DFT results

crystal; symmetry; method; ΔE(VB1–VB2) [eV]
Cs2Cu2PdBr6; C2/m, no. 12; r²SCAN+rVV10; 0.02
Sr5PbSe6; C2/m; r²SCAN+rVV10; 0.02
ZnPo; F-43m, no. 216; r²SCAN+rVV10; 0.00
NaCaAlCl6; P312, no. 149; r²SCAN+rVV10; 0.00